Calculated properties

LAK on r²SCAN geometries run on amorphous InGaZnO4, In atom (bonded to 5 O; 3.50 Å from the defect) at interstitial H (charge -1; as H on metal; nearest metals Ga at 1.5 Å, Zn at 2.3 Å, Ga at 2.5 Å, Ga at 2.9 Å and Zn at 3.0 Å) (remark: such values missed their lab check, which had only other elements; a learned potential made the glass; the structure isn't a minimum in HSE06; usually not the lowest form at this charge) finished: ¹¹⁵In quadrupolar coupling constant C_Q = 204 MHz